Relaxed structures from a DFT study of Ir on Ag's site at the 1/2⟨110⟩ edge dislocation in Ag (Fm-3m)

They can include metastable forms and reference structures, such as a clean host or a free molecule. Learned potentials proposed many of the starting structures, and made any amorphous part.

The defect in the dipole's cell (Ag743Ir), relaxed in PBEsol with the first 500 atoms held:
744
Lattice="44.7243 0 0 0.0742 28.0606 2.4825 0 0 9.93" pbc="T T T"
Ag 2.851 1.278 0.74
Ag 17.828 1.309 0.727
Ag 5.831 1.37 0.713
Ag 8.823 1.406 0.7
Ag 11.834 1.407 0.698
Ag 14.84 1.382 0.706
Ag 26.768 0.944 0.816
Ag 29.738 0.881 0.825
Ag 32.713 0.858 0.827
Ag 35.686 0.871 0.828
Ag 38.652 0.923 0.821
Ag 41.619 1.02 0.801
Ag 23.794 1.052 0.793
Ag 44.594 1.149 0.772
Ag 20.813 1.187 0.76
Ag 2.205 8.219 0.763
Ag 18.615 8.267 0.823
Ag 4.942 8.344 0.886
Ag 15.89 8.344 0.969
Ag 7.666 8.354 1.034
Ag 10.408 8.318 1.119
Ag 13.159 8.323 1.093
Ag 7.291 3.689 1.427
Ag 10.323 3.689 1.405
Ag 13.361 3.683 1.412
Ag 16.388 3.652 1.448
Ag 22.384 3.413 1.539
Ag 1.283 3.509 1.516
Ag 19.396 3.549 1.497
Ag 4.277 3.631 1.471
Ag 36.99 10.206 1.524
Ag 39.812 10.262 1.542
Ag 28.304 3.215 1.581
Ag 31.247 3.175 1.585
Ag 34.188 3.17 1.587
Ag 37.128 3.201 1.586
Ag 25.353 3.294 1.567
Ag 40.073 3.27 1.574
Ag 43.03 3.377 1.551
Ag 42.62 10.367 1.566
Ag 0.684 10.513 1.605
Ag 39.712 17.345 1.584
Ag 3.462 10.659 1.667
Ag 6.243 10.733 1.748
Ag 17.342 10.686 1.708
Ag 42.49 17.479 1.653
Ag 0.55 17.631 1.697
Ag 3.353 17.748 1.724
Ag 6.171 17.817 1.743
Ag 14.646 17.824 1.748
Ag 9.02 10.729 1.817
Ag 11.79 10.718 1.832
Ag 14.562 10.723 1.789
Ag 8.997 17.844 1.758
Ag 11.822 17.844 1.761
Ag 8.808 5.973 2.09
Ag 11.844 5.965 2.076
Ag 14.892 5.957 2.115
Ag 17.975 5.896 2.209
Ag 5.738 5.956 2.161
Ag 41.464 5.625 2.344
Ag 23.972 5.651 2.331
Ag 44.409 5.737 2.311
Ag 21.005 5.773 2.288
Ag 2.676 5.865 2.253
Ag 29.819 5.511 2.363
Ag 32.726 5.492 2.366
Ag 35.631 5.503 2.367
Ag 38.542 5.545 2.361
Ag 26.904 5.562 2.354
Ag 38.371 12.588 2.378
Ag 41.173 12.672 2.41
Ag 43.964 12.809 2.443
Ag 7.437 27.154 2.445
Ag 10.408 27.176 2.444
Ag 13.383 27.163 2.445
Ag 2.026 12.96 2.481
Ag 4.818 13.067 2.527
Ag 40.976 19.775 2.482
Ag 40.269 26.726 2.541
Ag 43.249 26.849 2.509
Ag 1.503 26.981 2.479
Ag 19.326 27.015 2.471
Ag 4.472 27.089 2.455
Ag 16.354 27.112 2.452
Ag 7.614 13.105 2.576
Ag 10.404 13.104 2.605
Ag 13.193 13.098 2.594
Ag 15.985 13.076 2.55
Ag 43.745 19.926 2.555
Ag 1.839 20.052 2.575
Ag 4.688 20.14 2.578
Ag 7.549 20.188 2.581
Ag 10.413 20.203 2.584
Ag 13.275 20.193 2.583
Ag 34.289 26.625 2.573
Ag 37.287 26.649 2.564
Ag 1.36 1.215 3.238
Ag 4.34 1.331 3.207
Ag 19.32 1.252 3.226
Ag 7.325 1.394 3.187
Ag 10.328 1.41 3.181
Ag 13.339 1.399 3.183
Ag 16.335 1.353 3.197
Ag 34.17 7.833 3.171
Ag 37.033 7.854 3.174
Ag 39.893 7.911 3.177
Ag 42.737 8.008 3.181
Ag 0.821 8.142 3.21
Ag 39.749 14.986 3.238
Ag 28.253 0.907 3.305
Ag 31.225 0.865 3.309
Ag 34.2 0.86 3.31
Ag 37.169 0.891 3.308
Ag 25.282 0.993 3.289
Ag 40.134 0.966 3.295
Ag 22.304 1.118 3.26
Ag 43.105 1.082 3.269
Ag 19.987 8.192 3.252
Ag 3.578 8.291 3.299
Ag 42.539 15.107 3.282
Ag 0.601 15.26 3.319
Ag 17.251 8.322 3.375
Ag 6.304 8.363 3.445
Ag 3.395 15.386 3.351
Ag 6.198 15.457 3.383
Ag 9.004 15.478 3.409
Ag 11.808 15.476 3.415
Ag 14.612 15.46 3.395
Ag 0.195 22.325 3.434
Ag 3.134 22.431 3.405
Ag 6.052 22.502 3.391
Ag 8.961 22.537 3.387
Ag 11.866 22.54 3.388
Ag 14.774 22.515 3.392
Ag 14.527 8.338 3.522
Ag 41.941 22.197 3.485
Ag 9.034 8.334 3.572
Ag 11.785 8.315 3.603
Ag 38.895 22.092 3.571
Ag 5.781 3.67 3.93
Ag 8.806 3.692 3.894
Ag 11.843 3.686 3.887
Ag 14.876 3.675 3.91
Ag 23.871 3.349 4.037
Ag 41.549 3.32 4.047
Ag 44.516 3.442 4.017
Ag 20.892 3.481 4.002
Ag 2.778 3.575 3.977
Ag 17.894 3.609 3.955
Ag 38.402 10.228 4.015
Ag 41.218 10.309 4.035
Ag 26.83 3.249 4.058
Ag 29.776 3.19 4.066
Ag 32.718 3.168 4.068
Ag 35.658 3.181 4.069
Ag 38.599 3.23 4.064
Ag 44.016 10.436 4.065
Ag 2.073 10.59 4.115
Ag 41.101 17.405 4.104
Ag 4.852 10.708 4.189
Ag 15.952 10.715 4.233
Ag 43.88 17.557 4.16
Ag 1.949 17.695 4.195
Ag 4.76 17.789 4.216
Ag 7.584 17.835 4.234
Ag 10.41 17.846 4.244
Ag 13.234 17.837 4.239
Ag 43.327 24.556 4.23
Ag 1.575 24.684 4.197
Ag 4.529 24.784 4.176
Ag 7.472 24.844 4.168
Ag 16.298 24.805 4.175
Ag 10.412 24.866 4.168
Ag 13.353 24.854 4.169
Ag 7.633 10.738 4.27
Ag 10.406 10.721 4.314
Ag 13.175 10.72 4.3
Ag 37.328 24.352 4.319
Ag 40.337 24.427 4.273
Ag 16.433 5.937 4.64
Ag 7.278 5.972 4.6
Ag 10.327 5.968 4.559
Ag 13.363 5.963 4.571
Ag 19.499 5.839 4.736
Ag 4.199 5.92 4.693
Ag 28.363 5.532 4.842
Ag 31.273 5.498 4.847
Ag 34.178 5.494 4.849
Ag 37.086 5.52 4.848
Ag 25.441 5.602 4.827
Ag 40.001 5.581 4.837
Ag 22.495 5.708 4.795
Ag 42.932 5.678 4.812
Ag 1.173 5.801 4.769
Ag 39.773 12.623 4.877
Ag 42.57 12.736 4.909
Ag 0.633 12.886 4.944
Ag 39.609 19.711 4.902
Ag 2.988 27.04 4.948
Ag 5.954 27.127 4.931
Ag 14.869 27.143 4.93
Ag 17.839 27.069 4.942
Ag 8.922 27.17 4.926
Ag 11.896 27.174 4.927
Ag 3.421 13.022 4.986
Ag 6.216 13.094 5.035
Ag 42.354 19.851 5.01
Ag 38.779 26.68 5.037
Ag 41.759 26.784 5.008
Ag 44.739 26.916 4.976
Ag 20.815 26.952 4.968
Ag 9.01 13.107 5.078
Ag 11.798 13.101 5.087
Ag 14.588 13.092 5.058
Ag 0.425 19.994 5.052
Ag 3.261 20.101 5.06
Ag 6.118 20.168 5.062
Ag 8.981 20.199 5.065
Ag 11.844 20.201 5.067
Ag 14.705 20.178 5.064
Ag 35.791 26.632 5.053
Ag 44.594 1.149 5.736
Ag 20.813 1.187 5.725
Ag 2.851 1.278 5.705
Ag 17.828 1.309 5.692
Ag 5.831 1.37 5.678
Ag 8.823 1.406 5.665
Ag 11.834 1.407 5.663
Ag 14.84 1.382 5.671
Ag 35.602 7.84 5.655
Ag 38.464 7.878 5.658
Ag 41.318 7.954 5.66
Ag 44.147 8.07 5.673
Ag 2.206 8.219 5.728
Ag 41.145 15.039 5.744
Ag 26.768 0.944 5.781
Ag 29.738 0.881 5.79
Ag 32.713 0.858 5.792
Ag 35.686 0.87 5.793
Ag 38.651 0.923 5.786
Ag 41.619 1.02 5.766
Ag 23.794 1.052 5.758
Ag 18.615 8.267 5.788
Ag 43.932 15.184 5.784
Ag 1.997 15.329 5.818
Ag 4.796 15.429 5.849
Ag 4.942 8.344 5.851
Ag 15.89 8.344 5.934
Ag 7.601 15.472 5.88
Ag 10.407 15.479 5.898
Ag 13.21 15.471 5.89
Ag 43.437 22.262 5.939
Ag 1.668 22.382 5.9
Ag 4.594 22.471 5.879
Ag 7.507 22.523 5.871
Ag 10.414 22.542 5.87
Ag 13.32 22.531 5.872
Ag 16.231 22.489 5.879
Ag 7.666 8.354 5.999
Ag 40.428 22.137 6.005
Ag 10.408 8.318 6.084
Ag 13.159 8.323 6.058
Ag 4.277 3.631 6.436
Ag 7.291 3.689 6.392
Ag 10.324 3.689 6.37
Ag 13.361 3.683 6.378
Ag 16.388 3.652 6.413
Ag 28.304 3.215 6.546
Ag 25.353 3.294 6.532
Ag 40.073 3.27 6.54
Ag 22.384 3.413 6.504
Ag 43.03 3.377 6.516
Ag 1.283 3.509 6.481
Ag 19.396 3.549 6.462
Ag 36.99 10.206 6.489
Ag 39.812 10.262 6.507
Ag 42.62 10.367 6.531
Ag 39.712 17.345 6.549
Ag 31.247 3.175 6.55
Ag 34.188 3.17 6.552
Ag 37.128 3.201 6.55
Ag 0.684 10.512 6.57
Ag 3.462 10.659 6.632
Ag 42.49 17.479 6.618
Ag 8.942 24.859 6.65
Ag 6.243 10.733 6.713
Ag 17.343 10.687 6.673
Ag 0.55 17.631 6.662
Ag 3.353 17.748 6.689
Ag 6.171 17.817 6.708
Ag 8.997 17.844 6.723
Ag 11.822 17.844 6.725
Ag 14.646 17.824 6.713
Ag 41.834 24.489 6.733
Ag 0.092 24.622 6.695
Ag 3.054 24.738 6.667
Ag 6.001 24.819 6.653
Ag 14.825 24.834 6.654
Ag 17.773 24.765 6.664
Ag 11.883 24.864 6.651
Ag 9.02 10.73 6.781
Ag 11.79 10.718 6.797
Ag 14.563 10.723 6.754
Ag 38.835 24.379 6.779
Ag 11.843 5.965 7.041
Ag 5.738 5.956 7.126
Ag 8.807 5.973 7.055
Ag 14.893 5.957 7.08
Ag 2.676 5.865 7.218
Ag 17.974 5.896 7.174
Ag 29.819 5.511 7.328
Ag 32.726 5.492 7.331
Ag 35.631 5.503 7.332
Ag 38.542 5.546 7.326
Ag 26.904 5.562 7.319
Ag 41.464 5.625 7.309
Ag 23.972 5.651 7.296
Ag 44.409 5.737 7.276
Ag 21.005 5.773 7.252
Ag 38.371 12.589 7.343
Ag 41.173 12.673 7.375
Ag 43.964 12.809 7.408
Ag 2.026 12.96 7.446
Ag 40.976 19.775 7.447
Ag 1.503 26.981 7.444
Ag 19.326 27.015 7.436
Ag 4.472 27.089 7.42
Ag 16.354 27.112 7.416
Ag 7.437 27.154 7.41
Ag 10.408 27.176 7.409
Ag 13.383 27.163 7.411
Ag 4.818 13.067 7.492
Ag 7.614 13.105 7.541
Ag 15.985 13.076 7.515
Ag 43.745 19.926 7.52
Ag 1.839 20.052 7.54
Ag 4.688 20.14 7.543
Ag 7.549 20.188 7.546
Ag 10.413 20.203 7.549
Ag 13.275 20.193 7.548
Ag 34.289 26.625 7.538
Ag 37.287 26.649 7.529
Ag 40.269 26.726 7.506
Ag 43.249 26.849 7.474
Ag 10.404 13.104 7.57
Ag 13.192 13.098 7.559
Ag 10.327 1.41 8.146
Ag 13.339 1.398 8.148
Ag 34.17 7.833 8.136
Ag 37.033 7.854 8.139
Ag 39.893 7.911 8.141
Ag 42.737 8.008 8.146
Ag 22.304 1.118 8.225
Ag 43.105 1.082 8.234
Ag 1.36 1.215 8.203
Ag 4.34 1.331 8.172
Ag 19.32 1.252 8.191
Ag 7.325 1.394 8.152
Ag 16.335 1.353 8.162
Ag 0.821 8.142 8.175
Ag 19.987 8.192 8.217
Ag 39.749 14.986 8.203
Ag 42.539 15.107 8.247
Ag 28.253 0.907 8.27
Ag 31.225 0.865 8.274
Ag 34.2 0.86 8.275
Ag 37.169 0.891 8.273
Ag 25.282 0.993 8.254
Ag 40.134 0.966 8.26
Ag 3.578 8.291 8.264
Ag 17.251 8.322 8.34
Ag 0.601 15.26 8.284
Ag 3.395 15.386 8.316
Ag 6.198 15.457 8.348
Ag 6.304 8.363 8.41
Ag 9.004 15.478 8.374
Ag 11.808 15.476 8.38
Ag 14.612 15.46 8.36
Ag 41.941 22.198 8.45
Ag 0.196 22.325 8.399
Ag 3.134 22.43 8.37
Ag 6.052 22.502 8.356
Ag 8.961 22.537 8.352
Ag 11.866 22.54 8.353
Ag 14.774 22.515 8.357
Ag 9.034 8.333 8.537
Ag 14.527 8.338 8.487
Ag 38.895 22.092 8.536
Ag 11.785 8.315 8.568
Ag 2.778 3.575 8.942
Ag 17.894 3.609 8.92
Ag 5.782 3.67 8.895
Ag 8.805 3.692 8.86
Ag 11.843 3.686 8.852
Ag 14.877 3.675 8.874
Ag 26.83 3.249 9.023
Ag 29.776 3.19 9.031
Ag 32.718 3.168 9.033
Ag 35.658 3.181 9.034
Ag 38.599 3.23 9.029
Ag 23.871 3.349 9.002
Ag 41.55 3.319 9.012
Ag 44.516 3.442 8.982
Ag 20.893 3.481 8.967
Ag 38.402 10.228 8.98
Ag 41.218 10.309 9
Ag 44.016 10.436 9.03
Ag 2.073 10.59 9.08
Ag 41.101 17.405 9.068
Ag 43.88 17.557 9.124
Ag 4.529 24.783 9.141
Ag 7.472 24.844 9.133
Ag 16.298 24.805 9.14
Ag 10.413 24.866 9.133
Ag 13.353 24.854 9.134
Ag 4.852 10.708 9.154
Ag 7.633 10.737 9.235
Ag 15.952 10.715 9.198
Ag 1.949 17.695 9.159
Ag 4.761 17.789 9.18
Ag 7.584 17.835 9.198
Ag 10.41 17.847 9.208
Ag 13.234 17.837 9.203
Ag 40.337 24.427 9.238
Ag 43.327 24.556 9.195
Ag 1.575 24.684 9.162
Ag 10.405 10.721 9.279
Ag 13.175 10.721 9.265
Ag 37.328 24.352 9.284
Ag 10.328 5.968 9.524
Ag 13.363 5.963 9.535
Ag 16.434 5.937 9.606
Ag 7.278 5.973 9.566
Ag 1.173 5.801 9.734
Ag 19.5 5.839 9.701
Ag 4.199 5.92 9.658
Ag 28.363 5.532 9.807
Ag 31.273 5.498 9.812
Ag 34.178 5.494 9.814
Ag 37.086 5.52 9.813
Ag 25.441 5.602 9.792
Ag 40.001 5.581 9.802
Ag 22.495 5.708 9.76
Ag 42.932 5.678 9.777
Ag 39.773 12.623 9.842
Ag 42.57 12.736 9.874
Ag 0.633 12.886 9.909
Ag 39.609 19.711 9.866
Ag 44.739 26.916 9.94
Ag 2.988 27.04 9.912
Ag 20.815 26.952 9.932
Ag 5.954 27.127 9.895
Ag 14.869 27.143 9.894
Ag 17.839 27.069 9.906
Ag 8.921 27.17 9.89
Ag 11.896 27.174 9.892
Ag 3.421 13.022 9.951
Ag 6.216 13.094 10
Ag 9.01 13.106 10.043
Ag 14.588 13.092 10.023
Ag 42.354 19.851 9.974
Ag 0.425 19.994 10.016
Ag 3.261 20.101 10.024
Ag 6.118 20.168 10.026
Ag 8.981 20.199 10.029
Ag 11.844 20.201 10.031
Ag 14.705 20.178 10.028
Ag 35.791 26.632 10.017
Ag 38.779 26.68 10.001
Ag 41.759 26.784 9.972
Ag 11.798 13.101 10.052
Ag 35.602 7.84 10.62
Ag 38.464 7.878 10.623
Ag 41.318 7.954 10.625
Ag 44.147 8.07 10.638
Ag 41.145 15.039 10.708
Ag 43.932 15.184 10.748
Ag 1.997 15.329 10.782
Ag 4.796 15.429 10.813
Ag 7.601 15.472 10.844
Ag 4.595 22.471 10.843
Ag 7.507 22.523 10.835
Ag 10.414 22.542 10.834
Ag 13.32 22.531 10.836
Ag 16.231 22.489 10.843
Ag 10.406 15.479 10.862
Ag 13.21 15.471 10.854
Ag 43.437 22.262 10.903
Ag 1.668 22.382 10.864
Ag 40.428 22.137 10.969
Ag 3.054 24.739 11.631
Ag 6.002 24.819 11.617
Ag 14.825 24.834 11.618
Ag 17.773 24.765 11.628
Ag 8.943 24.859 11.614
Ag 11.883 24.864 11.615
Ag 38.835 24.379 11.743
Ag 41.834 24.489 11.697
Ag 0.092 24.622 11.659
Ag 21.371 8.113 0.734
Ag 28.517 10.226 1.527
Ag 31.34 10.193 1.512
Ag 34.165 10.188 1.512
Ag 25.703 10.294 1.551
Ag 22.903 10.407 1.585
Ag 20.121 10.562 1.636
Ag 25.849 17.372 1.561
Ag 23.066 17.513 1.651
Ag 20.276 17.664 1.696
Ag 17.468 17.768 1.726
Ag 30.026 19.702 2.21
Ag 32.772 19.717 2.151
Ag 35.52 19.691 2.204
Ag 32.761 12.556 2.338
Ag 35.565 12.558 2.35
Ag 38.247 19.675 2.344
Ag 27.155 12.627 2.374
Ag 29.958 12.569 2.351
Ag 24.356 12.708 2.42
Ag 27.303 19.7 2.365
Ag 21.568 12.854 2.459
Ag 18.779 12.996 2.501
Ag 24.579 19.801 2.489
Ag 25.291 26.751 2.535
Ag 22.307 26.883 2.501
Ag 21.807 19.958 2.551
Ag 18.985 20.079 2.572
Ag 16.136 20.154 2.578
Ag 31.277 26.629 2.573
Ag 28.274 26.663 2.561
Ag 31.308 7.838 3.171
Ag 25.596 7.934 3.178
Ag 28.447 7.868 3.173
Ag 22.769 8.043 3.196
Ag 31.373 14.934 3.155
Ag 34.161 14.929 3.153
Ag 36.953 14.933 3.187
Ag 25.788 15.018 3.233
Ag 28.582 14.954 3.181
Ag 23 15.147 3.288
Ag 20.212 15.298 3.325
Ag 17.416 15.407 3.36
Ag 20.63 22.356 3.429
Ag 17.692 22.454 3.403
Ag 23.607 22.23 3.475
Ag 26.649 22.115 3.567
Ag 29.728 22.068 3.66
Ag 32.777 22.067 3.681
Ag 35.818 22.06 3.654
Ag 32.767 17.315 3.92
Ag 35.54 17.3 3.949
Ag 29.927 10.206 4.001
Ag 32.751 10.189 3.993
Ag 35.578 10.194 3.999
Ag 24.301 10.344 4.049
Ag 27.108 10.254 4.018
Ag 27.224 17.331 4.029
Ag 29.991 17.31 3.951
Ag 38.32 17.309 4.024
Ag 21.512 10.484 4.09
Ag 24.457 17.438 4.105
Ag 18.733 10.634 4.152
Ag 21.671 17.594 4.16
Ag 18.873 17.722 4.195
Ag 16.058 17.801 4.22
Ag 22.226 24.589 4.221
Ag 19.252 24.715 4.191
Ag 31.258 24.345 4.347
Ag 34.299 24.343 4.347
Ag 28.226 24.365 4.319
Ag 25.217 24.456 4.267
Ag 31.398 19.714 4.648
Ag 34.15 19.71 4.645
Ag 28.555 12.586 4.846
Ag 31.358 12.561 4.826
Ag 34.162 12.556 4.823
Ag 36.968 12.568 4.845
Ag 28.666 19.68 4.766
Ag 36.885 19.673 4.752
Ag 25.754 12.653 4.882
Ag 22.962 12.778 4.923
Ag 25.946 19.739 4.92
Ag 20.175 12.931 4.961
Ag 17.383 13.045 5.008
Ag 23.198 19.887 5.008
Ag 20.401 20.024 5.047
Ag 26.782 26.702 5.034
Ag 23.798 26.817 5
Ag 17.562 20.122 5.058
Ag 29.773 26.641 5.051
Ag 32.782 26.623 5.056
Ag 29.974 14.941 5.649
Ag 32.764 14.933 5.631
Ag 35.555 14.927 5.649
Ag 32.738 7.833 5.653
Ag 27.019 7.898 5.657
Ag 29.876 7.851 5.653
Ag 24.177 7.985 5.667
Ag 21.372 8.115 5.699
Ag 27.185 14.968 5.685
Ag 38.351 14.95 5.695
Ag 24.396 15.076 5.747
Ag 21.609 15.226 5.789
Ag 18.816 15.36 5.825
Ag 16.015 15.44 5.861
Ag 22.111 22.296 5.932
Ag 19.157 22.41 5.896
Ag 25.117 22.17 6
Ag 28.18 22.066 6.108
Ag 37.353 22.066 6.101
Ag 31.256 22.068 6.158
Ag 34.294 22.063 6.157
Ag 31.379 17.316 6.411
Ag 34.152 17.309 6.41
Ag 28.516 10.227 6.492
Ag 31.337 10.197 6.479
Ag 34.164 10.189 6.477
Ag 25.703 10.294 6.517
Ag 28.6 17.306 6.494
Ag 36.929 17.296 6.465
Ag 22.905 10.412 6.552
Ag 20.122 10.563 6.6
Ag 25.84 17.369 6.572
Ag 23.063 17.519 6.617
Ag 20.274 17.665 6.662
Ag 17.468 17.768 6.691
Ag 23.717 24.524 6.727
Ag 20.735 24.656 6.687
Ag 29.737 24.344 6.819
Ag 32.778 24.345 6.832
Ag 35.816 24.342 6.819
Ag 26.72 24.397 6.778
Ag 32.775 19.717 7.115
Ag 30.033 19.705 7.172
Ag 35.52 19.691 7.171
Ag 27.154 12.623 7.348
Ag 29.951 12.583 7.319
Ag 32.759 12.558 7.303
Ag 35.564 12.559 7.315
Ag 27.306 19.658 7.341
Ag 38.247 19.675 7.31
Ag 24.362 12.723 7.388
Ag 21.569 12.855 7.423
Ag 24.572 19.816 7.448
Ag 18.781 12.997 7.466
Ag 21.804 19.961 7.519
Ag 18.985 20.079 7.537
Ag 16.135 20.155 7.544
Ag 31.275 26.628 7.537
Ag 28.276 26.662 7.527
Ag 25.291 26.752 7.501
Ag 22.305 26.885 7.466
Ag 31.307 7.838 8.135
Ag 25.596 7.936 8.144
Ag 28.446 7.87 8.138
Ag 31.367 14.937 8.12
Ag 34.158 14.929 8.116
Ag 22.769 8.044 8.161
Ag 36.952 14.933 8.153
Ag 25.799 15.041 8.21
Ag 28.571 14.977 8.161
Ag 23.004 15.148 8.253
Ag 20.215 15.299 8.289
Ag 17.417 15.408 8.326
Ag 23.603 22.234 8.444
Ag 20.627 22.358 8.393
Ag 17.691 22.454 8.368
Ag 26.649 22.098 8.532
Ag 29.733 22.063 8.628
Ag 32.774 22.067 8.644
Ag 35.817 22.059 8.62
Ag 29.982 17.31 8.92
Ag 32.76 17.316 8.886
Ag 35.538 17.3 8.913
Ag 29.927 10.208 8.965
Ag 32.752 10.189 8.958
Ag 35.578 10.193 8.964
Ag 24.301 10.348 9.014
Ag 27.108 10.257 8.986
Ir 27.224 17.33 8.992
Ag 38.32 17.309 8.989
Ag 21.51 10.483 9.055
Ag 18.732 10.634 9.116
Ag 24.465 17.435 9.065
Ag 21.679 17.594 9.124
Ag 18.874 17.723 9.16
Ag 16.058 17.802 9.185
Ag 25.22 24.448 9.233
Ag 22.223 24.591 9.188
Ag 19.251 24.715 9.156
Ag 31.259 24.348 9.311
Ag 34.298 24.342 9.312
Ag 28.225 24.36 9.281
Ag 31.393 19.716 9.613
Ag 34.146 19.708 9.611
Ag 28.656 19.658 9.724
Ag 36.884 19.672 9.716
Ag 28.555 12.594 9.813
Ag 31.36 12.56 9.788
Ag 34.164 12.555 9.788
Ag 36.969 12.568 9.81
Ag 25.755 12.664 9.848
Ag 22.96 12.776 9.886
Ag 20.174 12.93 9.926
Ag 25.954 19.703 9.868
Ag 17.383 13.045 9.972
Ag 23.207 19.886 9.974
Ag 20.404 20.024 10.013
Ag 17.564 20.122 10.022
Ag 29.771 26.64 10.016
Ag 32.783 26.625 10.021
Ag 26.782 26.699 9.998
Ag 23.8 26.814 9.965
Ag 32.739 7.831 10.617
Ag 27.019 7.899 10.622
Ag 29.876 7.85 10.618
Ag 24.178 7.985 10.631
Ag 29.985 14.933 10.62
Ag 32.769 14.932 10.594
Ag 35.556 14.927 10.614
Ag 27.187 15.004 10.642
Ag 38.352 14.95 10.66
Ag 24.387 15.068 10.716
Ag 21.606 15.225 10.754
Ag 16.014 15.44 10.826
Ag 18.816 15.36 10.789
Ag 22.11 22.295 10.897
Ag 19.157 22.409 10.861
Ag 25.124 22.146 10.957
Ag 28.205 22.073 11.064
Ag 31.257 22.067 11.124
Ag 34.292 22.063 11.121
Ag 37.353 22.066 11.066
Ag 28.607 17.319 11.411
Ag 31.381 17.314 11.377
Ag 34.153 17.31 11.374
Ag 36.929 17.296 11.43
Ag 26.72 24.392 11.739
Ag 23.722 24.516 11.688
Ag 20.736 24.655 11.653
Ag 32.778 24.344 11.798
Ag 35.815 24.341 11.783
Ag 29.741 24.352 11.784
